| Crystal | Functional | Remark | Segregation energy referenced to the solute's lowest-energy site in bulk Ir (negative values favor segregation) [eV] |
|---|---|---|---|
| P grain-boundary diffusion in the Σ = 11 (113)[1-10] symmetric tilt GB of FCC Ir | r2SCAN | this method missed its lab check | -0.98 |